{"formula": "Zr diffusion along the coincidence interface of Mo(110) with Ti-terminated TiN(111)", "case": "matched at 14:13 surface cells, rotated by 0.8°, TiN strained by 0.2% and -2.7%", "xc": "DFT (PBEsol)", "remark": "the same calculation in r2SCAN missed its lab check; an idealized interface", "migration energy of the Zr–vacancy pair on Mo sites along [-111] [eV]": 1.78, "migration energy of the Zr–vacancy pair on Mo sites along [1-12] [eV]": 1.78}